DFT results

rock salt AlP by DFT (r2SCAN) → density ρ 2.99 g/cm³, ΔE vs. competing phases 369 meV per atom, cohesive energy 3.86 eV/atom, DOS at E_F 0.31 per eV per atom [experiment: AlP (F-43m): density = 2.41 g/cm³, cohesive energy = 4.26 eV per atom (bulk 3D crystal)]
C49 TiSi2 (Cmcm), (131) surface by DFT (r2SCAN) → vacuum work function 4.49 eV [experiment: TiSi2 (Fddd): work function = 3.95 eV]
NaBeB₃O₆ (No. 33) by DFT (r2SCAN) → formation energy from the elements -2.62 eV/atom
BaMg₃BiSb₂Te (No. 164) by optB86b-vdW → cell volume per atom 33.2 A^3/atom
ordered Ga₀.₂₅Al₀.₇₅N (No. 156) by DD-RSH-CAM with spin-orbit coupling → calculated DD-RSH-CAM E_g(min. direct) − E_g(fundamental) 0.00 eV
titanite-type CaAlSiO₄F by hybrid DFT (HSE06) → calculated smallest direct band-gap energy E_g,dir 7.27 eV
BeB₂O₄ (No. 148) by DFT (r2SCAN) → cell volume per atom 7.1 A^3/atom
Ca₂Zr₇O₁₆ (calcium zirconium oxide) (No. 12) by DFT (r2SCAN) → ε_inf 4.41, frequency of the lowest-lying optic mode at the zone centre -141 cm⁻¹, top of the phonon spectrum at Γ with the LO–TO correction applied 799 cm⁻¹
ordered K₀.₅Li₀.₅C₆ (No. 191), spin-orbit: if heavy by anisotropic Eliashberg theory in r2SCAN → anisotropic Eliashberg T_c (r2SCAN, with any spin-orbit correction) 6.4 K
CdGaAsS (No. 31), wavelength: 530, thickness: 600, diameter: 10, bias: 0.5, gap: HSE06, bands: semilocal, shift: -0.17 by AMSET (on r2SCAN's bands) (remark: with an input set by hand) → μ_n (photodiode) 1188.8 cm²/Vs, mobility μ_p of holes in the photodiode material 189.3 cm²/Vs
Lu₂O₃ (lutetium oxide) (No. 71) by PBE0 → total magnetic moment per atom 0.00 Bohr magnetons per atom
Li₅SrMgBi₂Sb (No. 160) by r2SCAN+rVV10 → r2SCAN phonon thermal conductivity in the a direction at 300 K from Boltzmann transport theory 2.03 W/(m K), lattice contribution to the thermal conductivity along b at 300 K (Boltzmann transport, r2SCAN meta-GGA) 2.03 W/(m K), c-axis lattice thermal conductivity at 300 K from the Boltzmann transport equation with r2SCAN 1.30 W/(m K), phonon MFP at 50% of cumulative κ_L at 300 K from the Boltzmann transport equation with r2SCAN 30.6 nm, average LTC at 300 K excluding isotope scattering, from r2SCAN Boltzmann transport calculations 1.79 W/(m K), four-phonon scattering rate of heat-carrying phonons normalized to their total rate at 300 K (Boltzmann equation, r2SCAN functional) 20.7 %
Li₄SiSb₃ (321) (No. 229) by DFT (r2SCAN) (remark: perhaps lowered by a distortion) → γ_surf 0.07 J/m2
KAuAl₂Te₃Se (No. 142), temperature: 300 by DFT (r2SCAN) → c-axis lattice thermal conductivity at 300 K from the Boltzmann transport equation with r2SCAN 0.33 W/(m K)
Te₂Se (No. 5), temperature: 300, bands: hse06, carriers: holes, doping: 19 by strained cells' stresses (r2SCAN) → longitudinal elastic constant c_l (input to AMSET) 30 GPa
La₄GeI₅ (No. 12) by r2SCAN+rVV10, for the best-conducting or the mean polarisation (remark: above a zero of ε1 at 1.30 eV that is too damped to count) → lowest plasmon energy for the electric field along the most conductive direction or averaged over directions 14.04 eV
Ag2MgGeS4 (I-42m), (103) surface by DFT (r2SCAN) → γ_surf 0.49 J/m2
Cr5C4N (Amm2), (053) surface, no spin by DFT-PBEsol → γ_surf 3.98 J/m2
Re4Ge2Si5 (P-4c2) by DFT (r2SCAN) → density ρ 11.03 g/cm³, cohesive energy 5.84 eV/atom
KAgTe (P63/mmc) by r2SCAN+rVV10 → cell volume per atom 30.7 A^3/atom
ordered In₀.₄Al₀.₆Sb (No. 5) by DD-r2SCANH with spin-orbit coupling → bandgap difference (lowest direct − fundamental, DD-r2SCANH) 0.03 eV
InGaSe₃S₂ (No. 9) by r2SCAN+rVV10 → density ρ 4.59 g/cm³, ΔE vs. competing phases 63 meV per atom, cohesive energy 3.32 eV/atom
orthorhombic ZnGeN₂ (110) (No. 33) by r2SCAN+rVV10 (remark: may be polar) → γ_surf 2.18 J/m2
Na₂ZnPbSn₄ intermetallic (No. 1), temperature: 600, bands: hse06, doping: 19 by Boltzmann transport at a constant relaxation time (r2SCAN's bands fitted to HSE06's, with spin-orbit coupling) → Seebeck coefficient at 600 K and an electron concentration of 10¹⁹ cm⁻³ in the constant relaxation time approximation -367 μV/K, conductivity mass of electrons (n = 10¹⁹ cm⁻³, T = 600 K) 0.37 m_e, N_v*K* (n-type, 10¹⁹ cm⁻³, 600 K) 4.0, n-type PF_max (600 K, τ = 10 fs) 38.4 μW/(cm K²), n-type PF_max (best axis, 600 K, τ = 10 fs) 49.4 μW/(cm K²), n-type PF_best/PF_worst at 600 K and the optimal doping for the best axis 1.6
BeCo₂O₄ (beryllium cobalt oxide) (No. 227) by r2SCAN+U → cell volume per atom 8.1 A^3/atom
Zr₃Ni₂AlN (zirconium nickel aluminum nitride) (No. 227) by DFT (r2SCAN) → rigidity modulus 96 GPa, modulus of elasticity 242 GPa
CaMg2Bi2 (P-3m1) by HSE06 with spin-orbit coupling → calculated bandgap 0.51 eV
chalcopyrite CuBTe₂ by r2SCAN+rVV10 → cell volume per atom 21.4 A^3/atom
MnV₅O₁₂ (manganese vanadium oxide) (No. 13) by derived from displacements and Berry phases for the dielectric response (r2SCAN+U) → mean wavenumber of the polar vibrational modes 243 cm⁻¹
Os₄AlSi₃ (osmium aluminum silicide) (No. 123), (110) surface plane by DFT-PBEsol → γ_surf 2.29 J/m2
CsScSe₂ (cesium scandium selenide) (No. 166), temperature: 300, bands: hse06, carriers: electrons, doping: 19 by perturbation theory (r2SCAN) → high-frequency dielectric constant used as input to AMSET 6.0
RbGdTi₂O₆ (rubidium gadolinium titanium oxide) (No. 36) by DFT (r2SCAN) → K_0 91 GPa